- Mn<sub>2</sub>C (space group I4/mcm), constrained to the Mn<sub>2</sub>B lattice: PBEsol+DMFT largest lasting moment of a d shell in the paramagnet 0.702 μB, largest instantaneous moment of a d shell 2.085 μB, mass enhancement of the quasiparticles 1.838
- SrHfNb<sub>2</sub>O<sub>8</sub> (space group P-3m1): GGA-PBEsol hole mass (harmonic mean over directions) 3.266 m_e, shear modulus (Hill average) 18.52 GPa, Young's modulus (Hill average) 51.23 GPa, elastic constant C11 121.2 GPa, elastic constant C12 80.39 GPa
- L12 Cu<sub>3</sub>Al (space group Pm-3m): r²SCAN (remark: without LO-TO splitting) highest zone-center phonon frequency 304 cm-1
- CoIrGe<sub>2</sub>Si<sub>2</sub> (space group R-3m): r²SCAN resistivity times mean free path, ρλ (along c) 21.37 10⁻¹⁶ Ω m²
- MgAuAgIn (space group F-43m): GGA-PBEsol lowest optical phonon at the zone centre (negative if imaginary) 75.98 cm⁻¹
- Rb<sub>4</sub>Br<sub>3</sub>I (space group Cmmm): GAM mean electron effective mass 0.36 m_e
- Ga2SSeTe2Zn (space group No. 1): MACE-MPA-0+D3(BJ) (machine-learned potential) volume 26 Å³/atom
- Al3PAs2 (space group Imm2): GGA-PBEsol (remark: doubtful) mean electron effective mass 0.31 m_e